| formula | case | functional | remark | result |
|---|---|---|---|---|
| decomposition of adsorbed CCCHCHCHCC to adsorbed CCHCHCHCC and adsorbed atomic carbon on the Rh(100) surface | - | optB88-vdW//rev-vdW-DF2 | the same calculation in rev-vdW-DF2 missed its lab check; the barrier may be far too high, as the path may not begin at the reactant's lowest pose | transition-state energy relative to the adsorbed reactant 1.43 eV |
| Ir(Me-amd)(CO)₂(ads) → Ir(CH₃NC(CH₃)NCH₂)(CO)₂(ads) + H(ads) on the Ir(111) surface precovered with 7.4 Si atoms per nm² | 1.61 nm² cell, Me-amd: N,N'-dimethylacetamidinate | r2SCAN+rVV10//rev-vdW-DF2 | the same calculation in rev-vdW-DF2 missed its lab check on clean surfaces' barriers; the surface itself rearranges | transition-state energy relative to the adsorbed reactant 1.16 eV; ETS relative to the gas-phase reactant -2.51 eV |
| reaction (Cp)* → CHCHCHCHCH* on Al/Ru-terminated RuAl(110) | - | r2SCAN+rVV10//rev-vdW-DF2 | the same calculation in rev-vdW-DF2 missed its lab check; the slab's lower magnetic state isn't used | transition-state energy relative to the adsorbed reactant 0.87 eV |
| reaction CoCp(CO)* → Co(Cp)* + CO* on Co(0001) | - | optB88-vdW//rev-vdW-DF2 | the same calculation in rev-vdW-DF2 missed its lab check | transition-state energy relative to the adsorbed reactant 0.29 eV |